{"compound": "amorphous-phase InGaZnO4", "system": "O atom (bonded to 1 In and 3 Zn; 2.70 Å from the defect) at interstitial H (charge -1; as H on metal; nearest metals Zn at 1.7 Å, In at 1.9 Å, Zn at 2.6 Å, Zn at 3.4 Å and Ga at 3.4 Å)", "method": "r²SCAN", "remark": "such values missed their lab check; a learned potential made the glass; usually not the lowest form at this charge", "C_Q(¹⁷O) [MHz]": 1.49, "EFG asymmetry parameter η": 0.69}
{"compound": "methylated amorphous SiO2 with 2.8 Si-CH3/nm² and 1.4 OH/nm² (model of SiOCH)", "system": "reaction OH* + phenol → OPh* + H2O, 1.45 nm² cell", "method": "optB88-vdW//r2SCAN+rVV10", "remark": "r2SCAN+rVV10 missed its lab check on barriers; one patch of a glass that a learned potential made; the slab may have a lower form", "activation energy from the adsorbed state [eV]": 1.50, "ETS − E(separated reactants) [eV]": 0.47}